DFT results

We ran DFT-r2SCAN on the WMo(0 1 0) surface (space group Imma) (4.4 Å thick) and found that its E_surf is 3.15 J m⁻².

We ran MACE-MPA-0 (machine-learned potential) on the (010) surface of TaNb2N3 (space group Amm2) (7.3 Å film) and found that its E_surf is 2.48 J m⁻².

Experiment gives NbC (Fm-3m) a mean surface energy of 2.35 J/m². We ran PET-OMAD-S (machine-learned potential) on the rock-salt NbC(1 1 0) surface (11.0 Å thick) and found that its E_surf is 3.19 J m⁻².

When the TiRuO₄(0 1 0) surface (space group Cmmm) (13.3 Å thick) is calculated with DFT (LDA) (remark: doubtful: it includes the strain energy of another functional's geometry), the E_surf is 0.88 J m⁻².